SiO2 (space group P6222) (under an applied pressure of 6 GPa) was studied in BKS (force field), where its ΔH relative to I4/mmm equals -236.1 meV per atom.

Within GGA-PBE, λ-Ta2O5 (under an applied pressure of 10 GPa) (remark: doubtful: it includes the strain energy of another functional's geometry) is found to have a ΔH relative to I4/mmm of -480.6 meV per atom.

Within PET-OMat-S (machine-learned potential), Nb2S5 (space group Pmmn) (under an applied pressure of 4 GPa) is found to have a ΔH relative to I4/mmm of -384.9 meV per atom.